Computed values

r2SCAN on HSE06 geometries predicts that Co on Al's site in wurtzite AlN [P63mc] (charge -1, spin 3/2, about C3v symmetry, nucleus: Al with 4 N at 1.84 to 1.91 Å, 3.06 Å from the atom with the most spin, mean of 3 alike) has a quadrupole coupling constant CQ(²⁷Al) of -4.56 MHz and a site spin magnetisation (Voronoi-cell integration) of 0.004 electrons.
DD-PBE0 on HSE06 geometries gives a nitrogen-on-oxygen substitution adjacent to a nitrogen-on-oxygen substitution in theta-aluminum oxide (charge -1, spin 1/2, on the O site with 3 Al at a mean 1.79 Å and the O site with 3 Al at a mean 1.79 Å, about C2h symmetry, nucleus: Al with 1 N at 1.85 Å and 5 O at 1.90 to 2.05 Å, 1.85 Å from the atom with the most spin, mean of 2 alike) (remark: this charge is never the stable one) a quadrupole coupling constant CQ(²⁷Al) of -11.5 MHz and a site spin magnetisation (Voronoi-cell integration) of 0.001 electrons.